DFT results

crystal	space group	method	vt (polycrystal) [km/s]	Debye temperature (elastic) [K]
MgCdZnO₃	P2₁/m, No. 11	GGA-PBEsol	3.026	458.8